DFT results

Crystal; Case; Theory; Remark; Molecular ΔE_ads (negative for binding) [eV]
amorphous HfO₂ film surface with an areal OH density of 6.7/nm²; "trimethylgallium adsorbed on a full inhibitor layer of butanethiol (bound by BuSH + OH* → C4H9S* + H2O; 3.3 per nm²), less one molecule per cell,, in-plane cell area 1.19 nm²"; rev-vdW-DF2//r2SCAN+rVV10; "not checked against measurements; one patch of a glass that a learned potential made"; -0.82
bare TiN(100); "MoCl5 adsorbed on a full inhibitor layer of phenylphosphonic acid (bound by PhPO3H2 → PC6H6O3* + ½ H2; 4.5 per nm²), 1.78 nm² cell"; optB88-vdW//r2SCAN+rVV10; "not checked against measurements; the adsorbed precursor is ionized, so this holds only at about one per cell"; -1.75
methylated amorphous SiO₂ as a model for SiOCH, with 2.8 Si–CH₃ nm⁻² and 1.4 OH nm⁻²; bis(N,N'-diisopropylacetamidinato)manganese adsorbed, in-plane cell area 1.45 nm²; ωB97M-V//r2SCAN+rVV10; "not checked against measurements; one patch of a glass that a learned potential made; the slab may have a lower form"; -1.18